Calculated properties

crystal; case; method; remark; result
methylated amorphous SiO2 with 2.8 Si-CH3/nm² and 1.4 OH/nm² (model of SiOCH); reaction OH* + CF3C2H4SH → C3H4F3S* + H2O, in-plane cell area 1.45 nm²; r2SCAN+rVV10; "one patch of a glass that a learned potential made; the slab may have a lower form"; "QTAIM charge of the reacting Si atom at the transition state 3.28 e; QTAIM charge of the reacting O atom at the transition state -1.34 e; QTAIM charge of the reacting S atom at the transition state -0.57 e; QTAIM charge of the reacting H atom at the transition state 0.54 e"
amorphous Si3N4 with F and NH surface densities of 4.3 and 4.3 nm⁻², respectively; reaction F* + MoCl5 → Cl* + MoFCl4, in-plane cell area 1.16 nm²; r2SCAN+rVV10; "one patch of a glass that a learned potential made; the slab has a lower form"; "QTAIM charge of the reacting Si atom at the transition state 3.15 e; QTAIM charge of the reacting F atom at the transition state -0.76 e; QTAIM charge of the reacting Mo atom at the transition state 2.18 e; QTAIM charge of the reacting Cl atom at the transition state -0.63 e"